Simulation summary

optB88-vdW on rev-vdW-DF2 geometries run on bare (0001)-oriented titanium surface, ordered monolayer of the carboxylic acid C5H10O2 (R-COOH → RCOO* + ½ H2, R = butyl), Γ = 3.85 molecules nm⁻², 2/cell (remark: not checked against measurements; r2SCAN+rVV10's magnetism here may be an artefact; noisy by about 0.05 eV) finished: work function Φ of the uncoated substrate = 4.58 eV
HISS run on diamond-cubic germanium, vacancy-S pair (V_Ge–S_Ge), spin magnetic moments of 1 and 0 μB in charge states -1 and -2, respectively (remark: such values missed their lab check) finished: vertical PL energy, conduction band electron captured by the defect at q = -1 = 0.24 eV, Franck-Condon photoionization energy for electron release from charge -2 = 0.51 eV, vertical emission energy for radiative capture of a hole by the defect in charge state -2 = 0.56 eV, vertical optical ionization energy, hole to the valence band, initial charge state -1 = 0.82 eV
r²SCAN+rVV10 run on W(NtBu)2(NMe2)2 adsorbed on bare MgO(100), molecular adsorption, coverage 0.57 nm⁻² (remark: not checked against measurements) finished: ΔE_ads (negative means binding) = -1.78 eV
r²SCAN-D4//ωB97X-D3(BJ) run on gaseous Se(NEtMe)2, name: bis(ethylmethylamido)selenium (remark: not checked against measurements) finished: vertical ionisation energy (VIE) = 7.43 eV, adiabatic electron affinity for forming the anion as weakly bound fragments = 0.33 eV, vertical electron detachment energy of the weakly bound anionic fragment complex = 2.04 eV